DD-RSH-CAM predicts that antisite calcium on the tungsten sublattice in scheelite CaWO4 (remark: further charges may be stable) has a (0/-) thermodynamic transition level above the valence band edge of 3.13 eV, a (0/-) thermodynamic transition level below the conduction band edge of 4.20 eV, a (-/2-) thermodynamic transition level above the valence band edge of 3.89 eV, a (-/2-) thermodynamic transition level below the conduction band edge of 3.45 eV, a (2-/4-) thermodynamic transition level above the valence band edge of 3.98 eV and a (2-/4-) thermodynamic transition level below the conduction band edge of 3.36 eV. r2SCAN with HSE06 band edges gives a tin vacancy in ilmenite-type CaSnO3 a (3-/4-) thermodynamic transition level above the valence band edge of 3.71 eV and a (3-/4-) thermodynamic transition level below the conduction band edge of 1.09 eV. DFT-HSE06 predicts that a magnesium vacancy in ordered Mg0.25Cd0.75Te [Amm2, #38] (remark: further charges may be stable) has a (2+/0) thermodynamic transition level above the valence band edge of 0.41 eV, a (2+/0) thermodynamic transition level below the conduction band edge of 1.51 eV, a (0/2-) thermodynamic transition level above the valence band edge of 0.64 eV and a (0/2-) thermodynamic transition level below the conduction band edge of 1.28 eV. DFT-HSE06 predicts that B on Mg's site next to Ti on Mg's site in MgO [Fm-3m] (remark: B_Mg–Ti_Mg can rearrange into a lower defect) has a (0/-) thermodynamic transition level above the valence band edge of 5.78 eV and a (0/-) thermodynamic transition level below the conduction band edge of 0.76 eV. DD-RSH-CAM predicts that a fluorine vacancy in AgMgInF6 [P42nm, #102] (4c lattice site at (0.17, 0.17, 0.5) in reduced coordinates) has a (+/-) thermodynamic transition level above the valence band edge of 5.22 eV and a (+/-) thermodynamic transition level below the conduction band edge of 2.10 eV. DFT-r2SCAN predicts that antisite silicon on the hafnium sublattice in hafnon (HfSiO4) has a (+/0) thermodynamic transition level above the valence band edge of 0.08 eV, a (0/-) thermodynamic transition level above the valence band edge of 4.33 eV and a (-/2-) thermodynamic transition level above the valence band edge of 4.79 eV. DFT-HSE06 gives a tellurium dopant on an antimony site in hexagonal Rb3Sb [P63/mmc, #194] a (+/0) thermodynamic transition level above the valence band edge of 0.63 eV and a (+/0) thermodynamic transition level below the conduction band edge of 0.02 eV. DFT-HSE06 predicts that a niobium dopant on a tin site in γ-Sn3N4 (8a position with (x, y, z) = (0.12, 0.12, 0.12)) has a (+/0) thermodynamic transition level above the valence band edge of 1.64 eV and a (+/0) thermodynamic transition level below the conduction band edge of 0.00 eV. r2SCAN+rVV10 with HSE06 band edges gives N on Se's site in CdGa4Sb4Se [R3m] a (0/-) thermodynamic transition level above the valence band edge of 0.03 eV and a (0/-) thermodynamic transition level below the conduction band edge of 0.77 eV. DFT-HSE06 gives an aluminum vacancy in ordered In0.25Al0.75Sb [P-43m, #215] a (2-/3-) thermodynamic transition level above the valence band edge of 0.88 eV and a (2-/3-) thermodynamic transition level below the conduction band edge of 0.62 eV. DFT-HSE06 predicts that interstitial oxygen in K2UO4 [I4/mmm, #139] (remark: further charges may be stable) has a (0/2-) thermodynamic transition level above the valence band edge of 3.22 eV and a (0/2-) thermodynamic transition level below the conduction band edge of 0.70 eV. r2SCAN with HSE06 band edges gives a silicon vacancy in Ga2SiSe [I-42d, #122] (remark: further charges may be stable) a (-/2-) thermodynamic transition level above the valence band edge of 0.73 eV and a (-/2-) thermodynamic transition level below the conduction band edge of 1.03 eV.